Computed values

| Compound | Space group | Case | Method | N(E) within ~0.4 eV of E_F [states/eV per atom] |
|---|---|---|---|---|
| TaWMo | I4mm | - | DFT (PBEsol) | 0.446 |
| hafnium zirconium carbide Hf3Zr2C5 | R-3m, No. 166 | N atom occupying a C lattice site (next to 6 Zr), 20% N doping | DFT (PBEsol) | 0.166 |
| molybdenum phosphide MoP | P-6m2, No. 187 | Se atom occupying a P lattice site, 5.56% Se doping, -0.8% biaxial strain in the (0001) plane | DFT (PBE) | 0.384 |
| tantalum tungsten molybdenum phosphide TaWMoP3 | P3m1, No. 156 | C atom occupying a P lattice site (next to 3 Ta and 3 W), 1 in every 12 substituted | r2SCAN+D3(BJ)+SOC | 0.374 |
| intermetallic Mg16ScAl12 | I-43m, No. 217 | Sn atom occupying a Mg lattice site (16-fold site), 1 in every 16 substituted | r2SCAN meta-GGA | 0.377 |
| Pt5 S2 Se8 | P-3m1, No. 164 | - | PBE+D3(BJ) | 0.252 |
| Au4 Br2 Cl1 N3 | C2, No. 5 | - | SCAN | 0.320 |
| intermetallic NbMoAl10 | P312, No. 149 | - | rSCAN | 0.373 |